Task: estimate the MACE-MPA-0 (machine-learned potential) result for selenium-site arsenic in ordered Mg0.5Cd0.5Se (P-4m2, tetragonal) (on 1 of 16 sublattice sites).
Answer: energy of substitution 1.61 eV